Calculated properties

scheelite-type zirconium germanate by PBEsol => G_Hill 90.99 GPa, aggregate Young's modulus Y (VRH) 240.3 GPa, C11 406.5 GPa, C12 174.6 GPa, C13 136.8 GPa, C33 321.8 GPa
MgZrRhIn (F-43m) by r²SCAN => effective mass of electrons 0.75 m_0
ZnTa2N4 (Fd-3m), neutral Zn vacancy, 28-atom cell, from the pure elements by mBEEF (remark: doubtful: it includes the strain energy of another functional's geometry) => energy of formation 4.59 eV
K3CrH6 (Fm-3m) by HLE16 => magnetic moment 0.30 μ_B/atom
ordered AlAs0.4Sb0.6 (Cm) by PBEsol => atomic volume 26.6 Å3/atom
(100) Pb4SnSe5 surface (C2/m), 12.4 Å thick by r2SCAN-L (remark: doubtful: it includes the strain energy of another functional's geometry) => surface energy γ 0.36 J m-2
Bi2InSb3Te9 (P3m1), substitutional zirconium on the bismuth site (site 1 of 2), 1 out of 6 by HSE06+D3(BJ) => calculated largest energy gap near the Fermi level 0.391 eV, calculated HOMO-LUMO energy gap ΔEHL 0.000 eV
lead(IV) oxide, (110) slab, t ≈ 9 Å, outermost O atoms replaced with S by HSE06 => calculated min. direct gap 1.620 eV
ScZr3Pd12 (P4/mmm), substitutional indium on the palladium site (site 4 of 5), 1 out of 24 by r²SCAN => electronic DOS in a window of about ±0.4 eV centered on the Fermi energy 0.434 states/eV per atom
SrLaCuS3 (Cmcm) by r²SCAN => formation energy -1.96 eV per atom
MgIrRhAl (F-43m), neutral aluminum on the rhodium site, 32-atom host supercell, chemical potentials taken from the elemental phases by r2SCAN+D3(BJ) (remark: doubtful) => energy of formation 0.89 eV
FeCoB2 (Amm2) by PET-OMat-S (machine-learned potential) => atomic volume 7.9 Å3/atom